Calculated properties

Formula & System & Functional & Remark & Result \\
\hline
the reaction HCN* → CN* + H* on Al/Ni-terminated NiAl(110) precovered with 7.5 Al(CH3) per nm² & 0.94 nm² cell & rev-vdW-DF2 & this method missed its lab check on clean surfaces' barriers; the barrier may be too high, as the path starts above the reactants' lowest state; the saddle has no imaginary mode on a rigid slab; the layer rearranges into a higher form than its reference, and a lower one may exist & energy of the transition state relative to the gas-phase reactant 1.52 eV; energy of the transition state less that on the clean surface, both relative to the gas 1.72 eV \\
reaction RuCp2* → Ru(cyclo[CCHCHCHCH])(Cp)* + H* on Ru(0001) precovered with 1.3 (Cp) per nm² & slab cell with a surface area of 1.59 nm² & rev-vdW-DF2 & this method missed its lab check on clean surfaces' barriers; any barrier to entering the layer is left out & energy of the transition state relative to the gas-phase reactant -0.61 eV \\
*SiI3N(C(CH3)(NCH3))(CH3) → *SiI2N(C(CH3)(NCH3))(CH3) + *I on RuSi(110) (CsCl type, Ru/Si-term.) & - & r2SCAN+rVV10//rev-vdW-DF2 & the same calculation in rev-vdW-DF2 missed its lab check & energy of the transition state relative to the gas-phase reactant -1.08 eV \\
reaction Cu(acac)2* → Cu(acac)* + acac* on Al-terminated θ-CuAl2(001) precovered with 10.9 O per nm² & 1.83 nm² cell, acac: acetylacetonate & r2SCAN+rVV10//rev-vdW-DF2 & the same calculation in rev-vdW-DF2 missed its lab check on clean surfaces' barriers; the layer has a lower arrangement that the search missed; the surface itself rearranges; counts from the reactant's rearranged layer; the top may be too high, as its layer is in a higher form than the reactant's; only an estimate, as no saddle converged; further bonds break past the saddle & energy of the transition state relative to the gas-phase reactant -4.40 eV \\